First-principles data

orthorhombic potassium tetrathioantimonate; HSE06+D3; frequency of the highest optical mode at Γ with LO–TO splitting 405 1/cm
cubic ZrO2 (space group Fm-3m); revPBE+D3; frequency of the highest optical mode at Γ with LO–TO splitting 649 1/cm; zone-centre longitudinal optic mode frequency 649 1/cm; vs observed: zone-centre LO phonon = 680 cm⁻¹ (fluorite)
orthorhombic molybdic anhydride; r2SCAN0; frequency of the highest optical mode at Γ with LO–TO splitting 1127 1/cm
1T-platinum disulphide; r2SCAN+D3; frequency of the highest optical mode at Γ with LO–TO splitting 346 1/cm
cubic barium difluoride (space group Fm-3m); r2SCAN+D4; frequency of the highest optical mode at Γ with LO–TO splitting 343 1/cm; zone-centre longitudinal optic mode frequency 343 1/cm; vs observed: zone-centre LO phonon = 330 cm⁻¹ (fluorite, 80 K)
spinel mercury thiochromite; HSE06+D3 (remark: D3 may have made this false); frequency of the highest optical mode at Γ with LO–TO splitting 405 1/cm
ferroelectric sodium nitrite; r2SCAN+D3; frequency of the highest optical mode at Γ with LO–TO splitting 1389 1/cm
ZrSnS3 (space group Pnma); r2SCAN0; frequency of the highest optical mode at Γ with LO–TO splitting 350 1/cm
zinc-blende ZnS (space group F-43m); revPBE; frequency of the highest optical mode at Γ with LO–TO splitting 320 1/cm; zone-centre longitudinal optic mode frequency 320 1/cm; vs observed: zone-centre LO phonon = 352 cm⁻¹ (cubic, 300 K)
ZnMn2O4 (space group I41/amd); HSE06+D3; frequency of the highest optical mode at Γ with LO–TO splitting 752 1/cm
zinc-blende aluminum monophosphide; DFT-r2SCAN; frequency of the highest optical mode at Γ with LO–TO splitting 500 1/cm; zone-centre longitudinal optic mode frequency 500 1/cm; vs observed: zone-centre LO phonon = 15 THz (cubic)
9R-BaRuO3 (space group R-3m); r2SCAN+D4 (remark: the same as without the splitting, since it is a metal in r²SCAN+D4); frequency of the highest optical mode at Γ with LO–TO splitting 642 1/cm